formula, symmetry, theory, result
Ba4O12RhTi3, P3m1, HSE06, calculated band gap 0.0 eV
Cl5MgNaRb2, Cmc21, r2SCAN+rVV10, formation energy -2.2 eV/atom
ZrV4W, F-43m, r2SCAN, cohesive energy with spin-orbit coupling 5.26 eV/atom
Ba2CaIn2O6, I4/mmm, r2SCAN, mean Bader charge (Ba) 1.53 e; mean Bader charge (Ca) 1.62 e; mean Bader charge (In) 1.85 e; mean Bader charge (O) -1.40 e
Ba2Ti4O9F2, C2/m, r2SCAN, field gradient Vzz (Ba) 6.04 ×10²¹ V/m²; field gradient's asymmetry (Ba) 0.85; quadrupole coupling size (Ba) 34.5 MHz; highest NQR line (Ba) 19.2 MHz; field gradient Vzz (F) 3.69 ×10²¹ V/m²; field gradient's asymmetry (F) 0.00
CuPt2Ti, Pmmn, r2SCAN, resistivity times mean free path along worst axis 26.0 ×10⁻¹⁶ Ω m²
hexagonal CoO, -, HSE06, calculated least direct gap 2.22 eV
As2CaCr2, I4/mmm, r2SCAN, volume 19 Å³/atom